Compound	Symmetry	Method	E_f [eV/atom]
rhombohedral NiOHF	No. 160	r2SCAN+U+rVV10	-1.6